## cubic CdS (F-43m), beryllium on the cadmium site
DD-RSH-CAM results
remark: a further charge may be stable
q_max (stable charge states): 2 e
lowest stable charge state: 0.00 e

## Al8SbAs7 (F-43m), Ti on Al's site, an ordered alloy, on the 16e site with 4 As neighbours at a mean 2.48 Å
DD-RSH-CAM results
remark: a charge may not be stable; this method missed its lab check
q_max (stable charge states): 1 e

## luzonite-type Ga0.75Al0.25As, barium on the aluminum site, ordered phase of the alloy
r2SCAN with HSE06 band edges results
remark: this method missed its lab check
q_max (stable charge states): 1 e
lowest stable charge state: -1 e

## CuAu-ordered Ga0.5Al0.5As (P-4m2), manganese interstitial defect, ordered phase of the alloy
DD-RSH-CAM results
remark: a lower state may be missing; this method missed its lab check
q_max (stable charge states): 2 e
lowest stable charge state: 0.00 e

## MgZn3Se4 (P-43m), Ga on Zn's site, an ordered alloy
r2SCAN with HSE06 band edges results
remark: a further charge may be stable; this method missed its lab check
q_max (stable charge states): 1 e
lowest stable charge state: 0.00 e

## MgAl2O4 spinel (Fd-3m), Na on Al's site
HSE06 results
remark: a further charge may be stable
q_max (stable charge states): 1 e
lowest stable charge state: -2 e

## ordered Ga0.5Al0.5Sb (P-4m2), calcium on the aluminum site, ordered phase of the alloy
HSE06 results
remark: not checked against measurements
q_max (stable charge states): 0.00 e
lowest stable charge state: -1 e

## rock-salt PbS, chromium on the lead site
r2SCAN+rVV10 with HSE06 band edges results
remark: a further charge may be stable; this method missed its lab check
q_max (stable charge states): 1 e
lowest stable charge state: 0.00 e

## stibnite (Sb2S3), lead on the antimony site, Wyckoff position 4c, coordinated by 6 S at an average distance of 2.84 Å
HSE06 results
remark: not checked against measurements
q_max (stable charge states): 1 e
lowest stable charge state: -1 e

## ceria (CeO2) (Fm-3m), bismuth on the cerium site
HSE06 results
remark: this method missed its lab check
q_max (stable charge states): 1 e
lowest stable charge state: -1 e

## Al7BN8 (Cm), erbium on the aluminum site, ordered-alloy cell, site 4b, N coordination number 4, mean interatomic distance to these N atoms 1.90 Å
r2SCAN with HSE06 band edges results
remark: a further charge may be stable
q_max (stable charge states): 2 e

## rhombohedral Sb2Te3, silicon interstitial defect
HSE06 results
remark: a lower state may be missing; a further charge may be stable; a charge may not be stable; this method missed its lab check
q_max (stable charge states): 4 e